## α-quartz SiO$_{2}$(10$\bar{1}$0) with 7.6 vicinal silanols per 100 Å², etch step (*O)2SiF2 + HCl(g) → (*O)SiClF2 + *OH (HCl breaking the Si-O back bond; once the site has reacted with 1 HF), in-plane cell area of 1.31 nm²
r²SCAN+rVV10 results
remark: not checked against measurements
adsorption energy before reaction (negative if bound): -0.39 eV
reaction energy (from the separated reactants to the product): 0.30 eV
reaction energy (from the separated reactants to the product, at the best site found): -0.06 eV